Simulation summary

- B interstitial near the amorphous Al₂O₃/amorphous InGa₃Zn₂O₈ interface, 1.4 Å into the amorphous InGa3Zn2O8 from interface 2, bonded to 4 O at charge +3, bonded to 1 Ga + 2 O at charge +1: HISS (remark: one site in one model; a metastable level in HSE06; includes a wider rearrangement of the stack; the defect moves or rebonds away from this site; the same calculation in HSE06 missed its lab check) transition level above valence band of amorphous InGa3Zn2O8 (+2/+1) 1.95 eV
- substitutional carbon (C_O) near the interface in an amorphous HfO₂-on-InGa₃Zn₂O₈ stack, both layers amorphous, within non-crystalline InGa₃Zn₂O₈, 1.9 Å from interface no. 1: DFT (r2SCAN) (remark: one site in one model; one charge is only metastable; the glass itself may hold the carrier; includes a wider rearrangement of the stack; an unsure charge correction; the same calculation in HSE06 missed its lab check) transition level above valence band of amorphous InGa3Zn2O8 (+6/+4) 2.04 eV